Formula, Space group, Method, Remark, Total magnetic moment per atom [μB per atom]
orthorhombic Ca₃Al₂GeAs, Imm2, DFT-r2SCAN, -, 0.00
monoclinic Li₄Ni₃Mn₅O₁₆, P2/m, r2SCAN+U, the magnetic order is undecided, 0.54
tetragonal CaTiPd₆, P4/mmm, DFT-r2SCAN, -, 0.00
orthorhombic Ba₄Cu₂Sc₂O₉, Fmmm, r2SCAN+U, -, 0.00
CaNi5, P6/mmm, r2SCAN+rVV10, -, 0.43
orthorhombic CsAuSe, Cmcm, rev-vdW-DF2, -, 0.00
tetragonal CuIn₂PSe₂, I-4m2, DFT-HSE06, -, 0.00
AcIn5, P4/mmm, DFT-r2SCAN, -, 0.00